Simulation summary

Compound, Symmetry, Method, Result
TaSn, No. 71, r²SCAN, calculated band gap Eg 0.00 eV
Pb16Zn4Ti3GeNb8O48, No. 8, HSE06, calculated band gap Eg 2.99 eV
Ba4SnS5, I4/m, r2SCAN+rVV10, crystallographic density Dx 4.43 g/cm^3; cohesive energy per atom 4.78 eV/atom
RbNaPbO3, No. 15, HSE06, calculated Eg^dir 2.66 eV